Simulation summary

WReO6 (P4/mmm), neutral missing O atom (next to 2 W), simulation box of 32 atoms / DFT-PBE / density of states within about 0.4 eV of the Fermi level 0.267 states/eV per atom
Mo3Si5C8 (P3m1), N dopant on a C site (site 4 of 8), 4.17% N doping / revTPSS / density of states within about 0.4 eV of the Fermi level 0.399 states/eV per atom